Simulation summary

Compound & Space group & Case & Theory & Remark & Result \\
\hline
ordered K$_2$Na$_{0.5}$Li$_{0.5}$BP$_2$ & Cm, #8 & - & PBEsol & - & formation energy -0.38 eV per atom \\
diplatinum silicide (Pt$_2$Si) & P31m, #157 & niobium on the platinum site (11-fold site), 1 in 18 & HSE06 & - & density of states within about 0.4 eV of the Fermi level 0.236 states/eV per atom \\
tricalcium dinitride (Ca$_3$N$_2$) & C2/m, #12 & (100) facet, 19.4 Å film & r2SCAN & - & surface energy 0.92 J/m² \\
YScCS & R3m, #160 & zirconium on the yttrium site, 1 in 13 & r²SCAN+rVV10 & - & computed gap between filled and empty levels 0.000 eV \\
HfCo$_2$Ga & Fm-3m, #225 & neutral cobalt antisite on the gallium site, 32-atom cell, from the pure elements & LDA & doubtful & formation energy 2.00 eV \\
Ni$_9$Si$_2$Sb & P4/mmm, #123 & neutral antimony vacancy, 48-atom cell & r²SCAN+rVV10 & - & density of states within about 0.4 eV of the Fermi level 0.734 states/eV per atom \\
Co2ZnAl3 & P4/mmm & (110) surface, 4.0 Å film & r2SCAN & - & largest spin moment on one atom 1.335 μB \\
NbRhP & Pnma & neutral Nb vacancy, 24-atom cell & MVS & - & density of states within about 0.4 eV of the Fermi level 0.492 states/eV per atom \\
CoPt$_3$Cu$_8$Al$_2$ & Pm, #6 & - & EAM (force field) & - & bulk modulus 130 GPa \\
KYIn$_2$Cl$_6$ & R3, #146 & titanium on the yttrium site, 1 in 4 & DD-r²SCANH & - & computed gap between filled and empty levels 4.396 eV; net spin moment of the cell 1 μB; largest spin moment on one atom 0.903 μB \\
BiTaO4 & P-1 & Ge substituting for Ta (site 1 of 2), 1 in 4 & r2SCAN & - & net spin moment of the cell 1 μB; largest spin moment on one atom 0.258 μB \\
C40 tungsten silicide & - & vanadium on the silicon site, 1 in 18 & mBEEF & doubtful: the moment doesn't fit the electron count, so bands are partly filled on this k-mesh & net spin moment of the cell 1.217 μB; largest spin moment on one atom 1.446 μB \\
ScFe4Ga & F-43m & Mn substituting for Fe, 1 in 16 & r2SCAN & - & lattice constant a 6.942 Å; mean distance from the doped site to its 6 nearest neighbours 2.505 Å; change in volume per atom 0.908 % \\
YZnPS & R-3m, #166 & two-dimensional (2D) nanosheet, 2 layers & rev-vdW-DF2 & doubtful: the cell isn't fully relaxed & electron effective mass 0.12 electron masses \\
SrMgPt$_2$Si$_2$(11-20) slab & P-3m1, #164 & 8.5 Å film & r2SCAN & - & surface energy 1.09 J/m² \\
Ba2Sn3S8 & C2/m & As substituting for S (site 2 of 3), 1 in 16 & LDA & doubtful: it includes the strain energy of another functional's geometry & substitution energy 2.25 eV \\